First-principles data

Within r2SCAN+rVV10, carbon diselenide (CSe₂) [P4₂/mnm] (at 4.5 GPa) is found to have a lowest ω_opt(Γ) (< 0 if imaginary) of 62.15 cm-1.
Within PET-OMat-S (machine-learned potential), TaWIrCo5 [Amm2] is found to have a lowest ω_opt(Γ) (< 0 if imaginary) of 94.12 cm-1.
Sr₂CdBi₂ [Cmc2₁] was studied in r²SCAN, where its lowest ω_opt(Γ) (< 0 if imaginary) equals 41.64 cm-1.
Within PET-MAD-S 1.6+D3(BJ) (machine-learned potential), carbon dioxide-III is found to have a lowest ω_opt(Γ) (< 0 if imaginary) of 60.39 cm-1.
RbCuF₆ [R3̄] was studied in LDA, where its lowest ω_opt(Γ) (< 0 if imaginary) equals 100.6 cm-1.
Within PET-OMat-S (machine-learned potential), CaCdAl₄Ge₂ [R3̄m] is found to have a lowest ω_opt(Γ) (< 0 if imaginary) of 22.32 cm-1.
Within BEEF-vdW, rubidium hexafluorouranate(IV) (Rb₂UF₆) [P6̄2m] is found to have a lowest ω_opt(Γ) (< 0 if imaginary) of 49.41 cm-1.
BaSrInVO₆ [F4̄3m] was studied in PET-OMat-S (machine-learned potential), where its lowest ω_opt(Γ) (< 0 if imaginary) equals -91.78 cm-1.